harmonic transition-state theory on RPBE//rev-vdW-DF2 run on reaction Ru(chd)* + O* → Ru(cyclo[CH2CHCHCHCHCH])* + OH* on Ru(10-11), chd: 1,3-cyclohexadiene finished: log10 of the forward rate constant in s⁻¹ (200 °C, per site at unit coverages) = 3.8, log10 of the forward rate constant in s⁻¹ (300 °C, per site at unit coverages) = 5.5, log10 of the forward rate constant in s⁻¹ (400 °C, per site at unit coverages) = 6.7, log10 of the backward rate constant in s⁻¹ (300 °C, per site at unit coverages) = 7.3
harmonic transition-state theory on optB88-vdW//rev-vdW-DF2 run on reaction step from Al(CH3)3* and MoO2Cl2* to Al(CH3)3Cl* and MoO2Cl* on the Mo(110) facet (remark: the same calculation in rev-vdW-DF2 missed its lab check on barriers; only an estimate, as no saddle converged) finished: log10 of the forward rate constant in s⁻¹ (200 °C, per site at unit coverages) = 3.2, log10 of the forward rate constant in s⁻¹ (300 °C, per site at unit coverages) = 4.9, log10 of the forward rate constant in s⁻¹ (400 °C, per site at unit coverages) = 6.1
harmonic transition-state theory on RPBE//rev-vdW-DF2 run on decomposition of surface-bound PH2 to surface-bound PH and hydrogen adatom on Rh(111) (remark: the saddle is mainly another motion than the bond's breaking) finished: log10 of the forward rate constant in s⁻¹ (200 °C) = 11.7, log10 of the forward rate constant in s⁻¹ (300 °C) = 11.9, log10 of the forward rate constant in s⁻¹ (400 °C) = 12.0, log10 of the backward rate constant in s⁻¹ (300 °C, per site at unit coverages) = 6.7
harmonic transition-state theory on rev-vdW-DF2 run on surface decomposition of C2H5* to CH3CH* + H* on the Si termination of tetragonal-phase MoSi2(112) (remark: this method missed its lab check on barriers; the barrier may be too low, as DFT didn't follow the whole path) finished: log10 of the forward rate constant in s⁻¹ (200 °C) = -1.7, log10 of the forward rate constant in s⁻¹ (300 °C) = 0.8, log10 of the forward rate constant in s⁻¹ (400 °C) = 2.5, log10 of the backward rate constant in s⁻¹ (300 °C, per site at unit coverages) = 4.1
harmonic transition-state theory on RPBE//rev-vdW-DF2 run on decomposition of surface-bound CH2OH to surface-bound HCHO and hydrogen adatom on Ir(111) finished: log10 of the forward rate constant in s⁻¹ (200 °C) = 6.4, log10 of the forward rate constant in s⁻¹ (300 °C) = 7.5, log10 of the forward rate constant in s⁻¹ (400 °C) = 8.3, log10 of the backward rate constant in s⁻¹ (300 °C, per site at unit coverages) = 7.6